According to r2SCAN meta-GGA, the (100) surface of NbVB (space group I4/mmm) (4.9 Å film) has a density of states within about 0.2 eV of the Fermi level of 0.984 states/eV per atom.